First-principles data

Compound	Space group	System	Theory	Remark	Result
hexagonal diamond Si	P63/mmc	(11-20) surface, 7.7 Å film, hydrogen-capped	DFT-PBEsol	-	EA 3.31 eV
Sc2YAl2N5	No. 166	C dopant on a N site (next to 3 Al and 3 Sc), with 20% carbon	DFT-PBEsol	doubtful	total magnetization of the cell 0.272 μB; maximum atom-resolved spin moment 0.107 μB
In2GaTe2Se (11-20) surface	No. 156	8.4 Å thick film	DFT-r2SCAN	-	EA 4.62 eV
Zr2Ir	No. 140	-	PET-OMAD-S (machine-learned potential)	-	enthalpy of formation -0.66 eV atom⁻¹
Li2VAlO4	No. 59	neutral vanadium antisite on the Li site, 32-atom simulation cell	DFT-PBEsol	-	mean radial displacement of the defect's first coordination shell (positive outward) 0.006 Å; largest displacement magnitude among host-lattice atoms 0.139 Å
In3As2Sb	P3m1	(11-20) surface, 8.8 Å film	DFT-PBE	-	E_vac − E_VBM 4.76 eV
LiRuGa2	No. 225	-	optB88-vdW	doubtful: it includes the strain energy of another functional's geometry	enthalpy of formation -0.31 eV atom⁻¹
MgZnSe2	No. 160	-	SevenNet-l3i5+D3(BJ) (machine-learned potential)	-	arithmetic mean of the Voigt and Reuss shear moduli 14.54 GPa; isotropic Young's modulus in the Voigt–Reuss–Hill (VRH) scheme 39.99 GPa; c11 77.64 GPa; c12 42.12 GPa; c13 38.58 GPa; c33 85.79 GPa